{"compound": "bare (0001) face of cobalt", "system": "reaction CoCp2 → C10H9Co* + H* (by C-H scission; CoCp2 = bis(cyclopentadienyl)cobalt) at a full inhibitor layer of acetic acid (bound by AcOH → C2H3O2* + ½ H2; 6.8 per nm²), less one molecule per cell,, simulation cell cross-section 1.47 nm²", "method": "r2SCAN+rVV10", "remark": "the inhibitors move aside, over an unknown barrier", "Bader charge of the reacting Co atom at the transition state [e]": 0.05, "Bader charge of the reacting C atom at the transition state [e]": -0.30, "Bader charge of the reacting H atom at the transition state [e]": -0.01}
{"compound": "bare TiN(100)", "system": "reaction CCTBA → Co2(CO)5(C6H10)* + CO* (CCTBA = dicobalt hexacarbonyl tert-butylacetylene) at a full inhibitor layer of aniline (bound by aniline → C6H6N* + ½ H2; 4.5 per nm²), less one molecule per cell,, 1.78 nm² cell", "method": "r2SCAN+rVV10", "Bader charge of the reacting Co atom at the transition state [e]": 0.59, "Bader charge of the reacting C atom at the transition state [e]": 0.87}